DFT results

CaAuIn [Pnma], r2SCAN structure, axes b < a < c; LAK; ρ₀λ product along a (constant mean free path approximation) 33.6 ×10⁻¹⁶ Ω m²; resistivity–mean free path product for transport along b, constant-λ approximation 17.7 ×10⁻¹⁶ Ω m²; resistivity–mean free path product for transport along c, constant-λ approximation 20.3 ×10⁻¹⁶ Ω m²; constant-mean-free-path ρλ (harmonic mean over the three principal axes) 22.1 ×10⁻¹⁶ Ω m²
indium triphosphide [R-3m, #166], DFT-r2SCAN optimised crystal structure; r²SCAN+SOC; ρ₀λ product along a (constant mean free path approximation) 91.7 ×10⁻¹⁶ Ω m²; resistivity–mean free path product for transport along c, constant-λ approximation 88.8 ×10⁻¹⁶ Ω m²; constant-mean-free-path ρλ (harmonic mean over the three principal axes) 90.7 ×10⁻¹⁶ Ω m²
K2Au3 [Immm, #71], crystal structure from r²SCAN, cell edges a, b, c in order of increasing length; DFT-PBEsol; ρ₀λ product along a (constant mean free path approximation) 21.1 ×10⁻¹⁶ Ω m²; resistivity–mean free path product for transport along b, constant-λ approximation 20.4 ×10⁻¹⁶ Ω m²; resistivity–mean free path product for transport along c, constant-λ approximation 59.0 ×10⁻¹⁶ Ω m²; constant-mean-free-path ρλ (harmonic mean over the three principal axes) 26.5 ×10⁻¹⁶ Ω m²
BaPdAs2 [Cmcm, #63], structure optimized with r2SCAN, axes chosen so that b > a > c; DFT-r2SCAN; ρ₀λ product along a (constant mean free path approximation) 20.4 ×10⁻¹⁶ Ω m²; resistivity–mean free path product for transport along b, constant-λ approximation 68.6 ×10⁻¹⁶ Ω m²; resistivity–mean free path product for transport along c, constant-λ approximation 15.8 ×10⁻¹⁶ Ω m²; constant-mean-free-path ρλ (harmonic mean over the three principal axes) 23.6 ×10⁻¹⁶ Ω m²
WAlB [Cmcm]; DFT-PBEsol (remark: not checked against measurements); ρ₀λ product along a (constant mean free path approximation) 13.6 ×10⁻¹⁶ Ω m²; resistivity–mean free path product for transport along b, constant-λ approximation 50.1 ×10⁻¹⁶ Ω m²; resistivity–mean free path product for transport along c, constant-λ approximation 22.9 ×10⁻¹⁶ Ω m²; (ρ₀λ)_avg, average over transport directions, constant mean free path 21.9 ×10⁻¹⁶ Ω m²
alpha-La3Al11, crystal structure from r²SCAN, cell edges a, b, c in order of increasing length; r²SCAN+SOC; ρ₀λ product along a (constant mean free path approximation) 27.5 ×10⁻¹⁶ Ω m²; resistivity–mean free path product for transport along b, constant-λ approximation 25.2 ×10⁻¹⁶ Ω m²; resistivity–mean free path product for transport along c, constant-λ approximation 25.3 ×10⁻¹⁶ Ω m²; constant-mean-free-path ρλ (harmonic mean over the three principal axes) 25.9 ×10⁻¹⁶ Ω m²
Cs2AgAuCl6 [Fm-3m, #225], DFT-r2SCAN optimised crystal structure; LAK (remark: without dispersion, so weakly bound layers or chains may lie too far apart); product of bulk resistivity and electron mean free path, ρ₀λ, for constant mean free path 38.2 ×10⁻¹⁶ Ω m²
CaCuP [P63/mmc, #194], DFT-r2SCAN optimised crystal structure; DFT-PBEsol (remark: it has a gap, or nearly one, in some functional, so may be no metal); ρ₀λ product along a (constant mean free path approximation) 115 ×10⁻¹⁶ Ω m²; resistivity–mean free path product for transport along c, constant-λ approximation 215 ×10⁻¹⁶ Ω m²; constant-mean-free-path ρλ (harmonic mean over the three principal axes) 136 ×10⁻¹⁶ Ω m²
ScFeB4 [Pbam, #55], structure optimized with r2SCAN, axes chosen so that b > a > c; DFT-r2SCAN; ρ₀λ product along a (constant mean free path approximation) 24.1 ×10⁻¹⁶ Ω m²; resistivity–mean free path product for transport along b, constant-λ approximation 22.2 ×10⁻¹⁶ Ω m²; resistivity–mean free path product for transport along c, constant-λ approximation 27.0 ×10⁻¹⁶ Ω m²; constant-mean-free-path ρλ (harmonic mean over the three principal axes) 24.2 ×10⁻¹⁶ Ω m²
Zr5NiSb3 [P63/mcm], r2SCAN structure; DFT-HSE06; ρ₀λ product along a (constant mean free path approximation) 33.7 ×10⁻¹⁶ Ω m²; resistivity–mean free path product for transport along c, constant-λ approximation 10.1 ×10⁻¹⁶ Ω m²; constant-mean-free-path ρλ (harmonic mean over the three principal axes) 18.9 ×10⁻¹⁶ Ω m²
YAlGe [Cmcm, #63], r2SCAN-optimized geometry with lattice parameters a < c < b; DFT-HSE06; ρ₀λ product along a (constant mean free path approximation) 14.6 ×10⁻¹⁶ Ω m²; resistivity–mean free path product for transport along b, constant-λ approximation 30.4 ×10⁻¹⁶ Ω m²; resistivity–mean free path product for transport along c, constant-λ approximation 23.8 ×10⁻¹⁶ Ω m²; constant-mean-free-path ρλ (harmonic mean over the three principal axes) 20.9 ×10⁻¹⁶ Ω m²
HfCuSi2 [P4/nmm, #129], DFT-r2SCAN optimised crystal structure; LAK; ρ₀λ product along a (constant mean free path approximation) 12.8 ×10⁻¹⁶ Ω m²; resistivity–mean free path product for transport along c, constant-λ approximation 20.4 ×10⁻¹⁶ Ω m²; constant-mean-free-path ρλ (harmonic mean over the three principal axes) 14.6 ×10⁻¹⁶ Ω m²
B2 LaZn, DFT-r2SCAN optimised crystal structure; LAK (remark: the lattice has imaginary phonons at 295 K in one or more functionals); product of bulk resistivity and electron mean free path, ρ₀λ, for constant mean free path 12.5 ×10⁻¹⁶ Ω m²
LuPt [Pnma, #62], r2SCAN-optimized geometry with lattice parameters b < c < a; r²SCAN+SOC; ρ₀λ product along a (constant mean free path approximation) 16.4 ×10⁻¹⁶ Ω m²; resistivity–mean free path product for transport along b, constant-λ approximation 13.0 ×10⁻¹⁶ Ω m²; resistivity–mean free path product for transport along c, constant-λ approximation 25.6 ×10⁻¹⁶ Ω m²; constant-mean-free-path ρλ (harmonic mean over the three principal axes) 16.9 ×10⁻¹⁶ Ω m²
CaNi4Sn2 [I4/mcm, #140], DFT-r2SCAN optimised crystal structure; LAK; ρ₀λ product along a (constant mean free path approximation) 22.5 ×10⁻¹⁶ Ω m²; resistivity–mean free path product for transport along c, constant-λ approximation 10.8 ×10⁻¹⁶ Ω m²; constant-mean-free-path ρλ (harmonic mean over the three principal axes) 16.5 ×10⁻¹⁶ Ω m²
CsCl-type AuZn; r²SCAN+SOC (remark: not checked against measurements; the phonons aren't converged; the lattice has imaginary phonons at 295 K in one or more functionals); product of bulk resistivity and electron mean free path, ρ₀λ, for constant mean free path 8.39 ×10⁻¹⁶ Ω m²
LaPd3S4 [Pm-3n], r2SCAN structure; r²SCAN+SOC; product of bulk resistivity and electron mean free path, ρ₀λ, for constant mean free path 30.2 ×10⁻¹⁶ Ω m²
TlCu6S4 [I4/mmm, #139], DFT-r2SCAN optimised crystal structure; DFT-PBEsol; ρ₀λ product along a (constant mean free path approximation) 26.4 ×10⁻¹⁶ Ω m²; resistivity–mean free path product for transport along c, constant-λ approximation 118 ×10⁻¹⁶ Ω m²; constant-mean-free-path ρλ (harmonic mean over the three principal axes) 35.6 ×10⁻¹⁶ Ω m²
LaAl2Ge2 [P-3m1, #164], DFT-r2SCAN optimised crystal structure; DFT-r2SCAN; ρ₀λ product along a (constant mean free path approximation) 13.4 ×10⁻¹⁶ Ω m²; resistivity–mean free path product for transport along c, constant-λ approximation 72.9 ×10⁻¹⁶ Ω m²; constant-mean-free-path ρλ (harmonic mean over the three principal axes) 18.4 ×10⁻¹⁶ Ω m²
L10 titanium aluminide; DFT-PBEsol (remark: not checked against measurements); ρ₀λ product along a (constant mean free path approximation) 8.04 ×10⁻¹⁶ Ω m²; resistivity–mean free path product for transport along c, constant-λ approximation 10.1 ×10⁻¹⁶ Ω m²; (ρ₀λ)_avg, average over transport directions, constant mean free path 8.63 ×10⁻¹⁶ Ω m²
TaNi2Te2 [Pnma, #62], r2SCAN-optimized geometry with lattice parameters b < a < c; DFT-HSE06 (remark: without dispersion, so weakly bound layers or chains may lie too far apart); ρ₀λ product along a (constant mean free path approximation) 15.0 ×10⁻¹⁶ Ω m²; resistivity–mean free path product for transport along b, constant-λ approximation 15.9 ×10⁻¹⁶ Ω m²; resistivity–mean free path product for transport along c, constant-λ approximation 1480 ×10⁻¹⁶ Ω m²; constant-mean-free-path ρλ (harmonic mean over the three principal axes) 23.0 ×10⁻¹⁶ Ω m²
Mg2Rh5GeB2 [P4/mbm, #127], DFT-r2SCAN optimised crystal structure; DFT-PBEsol; ρ₀λ product along a (constant mean free path approximation) 35.6 ×10⁻¹⁶ Ω m²; resistivity–mean free path product for transport along c, constant-λ approximation 22.6 ×10⁻¹⁶ Ω m²; constant-mean-free-path ρλ (harmonic mean over the three principal axes) 29.9 ×10⁻¹⁶ Ω m²
NaAuIn2 [Cmcm], r2SCAN structure, axes a < c < b; DFT-r2SCAN; ρ₀λ product along a (constant mean free path approximation) 15.7 ×10⁻¹⁶ Ω m²; resistivity–mean free path product for transport along b, constant-λ approximation 26.8 ×10⁻¹⁶ Ω m²; resistivity–mean free path product for transport along c, constant-λ approximation 15.4 ×10⁻¹⁶ Ω m²; constant-mean-free-path ρλ (harmonic mean over the three principal axes) 18.1 ×10⁻¹⁶ Ω m²
Y3Rh2Si3 [Cmcm], r2SCAN structure, axes a < b < c; DFT-HSE06; ρ₀λ product along a (constant mean free path approximation) 19.4 ×10⁻¹⁶ Ω m²; resistivity–mean free path product for transport along b, constant-λ approximation 37.9 ×10⁻¹⁶ Ω m²; resistivity–mean free path product for transport along c, constant-λ approximation 56.8 ×10⁻¹⁶ Ω m²; constant-mean-free-path ρλ (harmonic mean over the three principal axes) 31.4 ×10⁻¹⁶ Ω m²